First-principles data

r2SCAN gives trigonal SnHgCs2 in P3121 a crystallographic density Dx of 4.96 g cm⁻³, an E_compound − E_competing phases of 90 meV/atom and an atomisation energy per atom of 1.53 eV per atom.
r2SCAN predicts that orthorhombic SnCaSr2Se4 in Cmmm has a crystallographic density Dx of 4.64 g cm⁻³, an E_compound − E_competing phases of 48 meV/atom and an atomisation energy per atom of 4.22 eV per atom.
r2SCAN predicts that monoclinic MnAgO2 in C2/m has a crystallographic density Dx of 6.48 g cm⁻³ and an atomisation energy per atom of 4.37 eV per atom.
r²SCAN+U predicts that cubic Ni3CaO4 in Pm-3n has a crystallographic density Dx of 5.90 g cm⁻³.
r²SCAN+U predicts that monoclinic Co5Ba5O14 in C2 has a crystallographic density Dx of 6.06 g cm⁻³ and an E_compound − E_competing phases of 1 meV/atom.
HSE06 predicts that cubic ReTiBa2O6 in Fm-3m has a crystallographic density Dx of 7.81 g cm⁻³.
r²SCAN+rVV10 gives hexagonal Cu3MgCa2As3 in P63/mmc a crystallographic density Dx of 5.22 g cm⁻³, an E_compound − E_competing phases of 29 meV/atom and an atomisation energy per atom of 3.86 eV per atom.
r2SCAN predicts that Ti5As3 in P63/mcm has a crystallographic density Dx of 6.07 g cm⁻³, an E_compound − E_competing phases of 30 meV/atom, an atomisation energy per atom of 4.97 eV per atom and a D(EF) of 0.66 per eV per atom.
PBE predicts that La2MoO5 in I4/m has a crystallographic density Dx of 6.13 g cm⁻³, an E_compound − E_competing phases of 34 meV/atom and an atomisation energy per atom of 6.69 eV per atom.
r²SCAN+rVV10 predicts that cubic perovskite MgAgF3 in Pm-3m has a crystallographic density Dx of 5.33 g cm⁻³, an E_compound − E_competing phases of 16 meV/atom and an atomisation energy per atom of 4.31 eV per atom.
r2SCAN gives rhombohedral ReMnCa2O6 in R3 a crystallographic density Dx of 5.86 g cm⁻³ and an atomisation energy per atom of 5.68 eV per atom.
r2SCAN predicts that TlFeF6 in R-3 has a crystallographic density Dx of 5.58 g cm⁻³ and an atomisation energy per atom of 3.79 eV per atom.
r2SCAN predicts that triclinic AgCsAs2O6 in P1 has a crystallographic density Dx of 4.50 g cm⁻³, an E_compound − E_competing phases of 48 meV/atom and an atomisation energy per atom of 3.93 eV per atom.
r²SCAN+U gives hexagonal VO (vanadium monoxide) in P-6m2 a crystallographic density Dx of 5.51 g cm⁻³. Experimentally, VO (cubic, defect NaCl type, Fm-3m) has a density of 5.76 g/cm³.
r2SCAN gives titania(B) in C2/m a crystallographic density Dx of 3.67 g cm⁻³, an E_compound − E_competing phases of 71 meV/atom and an atomisation energy per atom of 6.71 eV per atom. Experiment gives TiO2 (C2/m) a density of 3.73 g/cm³ (TiO2(B), monoclinic). Experiment gives TiO2 (phase not stated) a cohesive energy of 1916 kJ/mol, or 6.6193 eV per atom (atomization enthalpy from thermochemical formation enthalpies).
r²SCAN+U gives tetragonal ordered Ba0.5Sr1.5NbMoO6 in P-4 a crystallographic density Dx of 6.03 g cm⁻³.
PBE gives hexagonal CuHoSi in P63/mmc a crystallographic density Dx of 7.72 g cm⁻³, an E_compound − E_competing phases of -50 meV/atom and a D(EF) of 0.38 per eV per atom.
r2SCAN gives triclinic PdCuF6 in P-1 a crystallographic density Dx of 4.95 g cm⁻³, an E_compound − E_competing phases of -35 meV/atom and an atomisation energy per atom of 3.27 eV per atom.
r²SCAN+rVV10 gives α-MoCl3 in C2/m a crystallographic density Dx of 3.63 g cm⁻³, an E_compound − E_competing phases of -88 meV/atom and an atomisation energy per atom of 3.75 eV per atom. When MoCl3 (C2/m) is measured, the density is 3.74 g/cm³ (α).
r²SCAN+U gives tetragonal CoF3 (cobalt(III) fluoride) in I4/mcm a crystallographic density Dx of 3.49 g cm⁻³ and an E_compound − E_competing phases of 18 meV/atom. When CoF3 (phase not stated) is measured, the density is 3.88 g/cm³ (hexagonal crystals).
r2SCAN predicts that cubic GaCsO2 in Fd-3m has a crystallographic density Dx of 5.24 g cm⁻³ and an atomisation energy per atom of 4.26 eV per atom.
r2SCAN gives rhombohedral Al14Ag3Ca2 in R3m a crystallographic density Dx of 3.75 g cm⁻³, an atomisation energy per atom of 3.42 eV per atom and a D(EF) of 0.419 per eV per atom.
r2SCAN gives Ca2EuCoO5 in P4mm a crystallographic density Dx of 5.57 g cm⁻³, an atomisation energy per atom of 5.44 eV per atom and a D(EF) of 0.51 per eV per atom.
r2SCAN gives tetragonal Cu2PbAg4O8 in I4/mmm a crystallographic density Dx of 6.48 g cm⁻³, an atomisation energy per atom of 3.45 eV per atom and a D(EF) of 0.296 per eV per atom.